Crystal  System  Functional  Remark  Change in ionisation energy from the bare film (from the bulk band edge, mean of both faces) [eV]
a free-standing (111) film of 5 cation layers cut from monoclinic (P21/c) ZrO2  with 5 H2O taken up on each face per 49 Å² cell  one-shot HSE06 on r2SCAN+rVV10 orbitals and geometries  not checked against measurements; some molecules are loosely bound and turn easily; sensitive to the arrangement of H  -1.70
a free-standing (101) film of 8 cation layers cut from polar orthorhombic (Pca21) HfO2  polar axis c, with 2 H2O taken up on each face and 1 × (H⁺ taken off on the positive face and H⁺ added on the negative face) per 36 Å² cell  one-shot HSE06 on r2SCAN+rVV10 orbitals and geometries  not checked against measurements; sensitive to the arrangement of H  -0.56
isolated slab of 4 cation layers cleaved from bulk rutile TiO2 (P42/mnm) along the (110) plane  2×1 cell, with 1 NH3 taken up on each face per 38 Å² cell  one-shot HSE06 on r2SCAN+rVV10 orbitals and geometries  not checked against measurements; sensitive to the arrangement of H  -1.88
a free-standing (111) film of 5 cation layers cut from polar orthorhombic (Pca21) Hf0.5Zr0.5O2  polar axis c, Hf and Zr in alternate planes, with 1 HF taken up on each face per 45 Å² cell  one-shot HSE06 on r2SCAN+rVV10 orbitals and geometries  not checked against measurements; sensitive to the arrangement of H  0.57